[PBE with spin-orbit coupling, by independent particles and with the shift to HSE06's gap, at 589 nm] Rb2GeTeO6 (R3), gap: HSE06, wavelength: 589, thickness: 500: SOC-included sub-direct-gap refractive index at 589 nm = 1.82, birefringence at 589 nm (if below the direct band gap, with SOC) = 0.040